Formula; Space group; Method; Real part of the dielectric function at 633 nm; Imaginary part of the dielectric function at 633 nm
Cu5AlGe; P4/mmm; r2SCAN; -12; 7.1
Ca2Pd6ZnB; R-3m; r2SCAN; -3.0; 28
La2PtCu3; Pmm2; r2SCAN; -3.4; 8.9
ScHfFeCo; F-43m; r2SCAN; 1.5; 20
PuGa2; P6/mmm; r2SCAN; -0.07; 14
Sc4CPSe2; P2/m; r2SCAN; 13; 7.3
Hf2Pt9In; P4/mmm; r2SCAN; 19; 40
NiCu; I41/amd; r2SCAN; -12; 18
MgAu3Ga; Pmmn; r2SCAN; -11; 17
BaPt3GeSb; Cmcm; r2SCAN; 5.7; 20
Hf2Cu7; C2/m; r2SCAN; -7.1; 20
BaRh2Ga3; Cmcm; r2SCAN; -5.5; 15
Nb3V4Sn2; P-3m1; r2SCAN; 16; 27
HfCuGa2; P4/mmm; r2SCAN; 8.0; 19
TiCoPtCu; Pmmm; r2SCAN; 5.1; 48
Y3Pd12Sb; P4/mmm; r2SCAN; 7.2; 18
CaSn5; P6/mmm; r2SCAN; -29; 26
Ba2AgAu2; P4/mbm; r2SCAN; -5.7; 13
ScZrGa6; P4/mmm; r2SCAN; -1.3; 28
Ca3AgGe3; Cmcm; r2SCAN; 4.6; 17
NiGeSe; Pca21; r2SCAN; 16; 34
LaCrMnC2; I-4m2; r2SCAN; -0.58; 16
Mg2RhSn2; C2/m; r2SCAN; -1.1; 15
Zn2Al5; C2/c; r2SCAN; -54; 33
ZrCr2Al4; I4/mmm; r2SCAN; 5.9; 23
CsYbS2; R-3m; r2SCAN+rVV10; 4.3; 1.1
YPdCuZn; R3m; r2SCAN; -6.2; 9.3
UVC2; Pnma; r2SCAN; 6.0; 18
ZnGa4Al2; P21/m; r2SCAN; -47; 32
Hf2AlN MAX phase; P63/mmc; r2SCAN; 3.7; 16
LaYSeS; R3m; r2SCAN; -4.0; 3.4
CaTiPt2Ga2; P-3m1; r2SCAN; 1.2; 16